DFT results

| Crystal | System | Theory | ∫(ρ↑ − ρ↓) dV over the atom's Voronoi cell [electrons] |
|---|---|---|---|
| monoclinic hafnium oxide | Al dopant on a Hf site adjacent to a W dopant on a Hf site, charge -1, spin 1, about C1 symmetry, nucleus: Hf with 7 O at 2.03 to 2.27 Å, 3.3 Å from the atom with the most spin | DD-PBE0 on HSE06 geometries | 0.003 |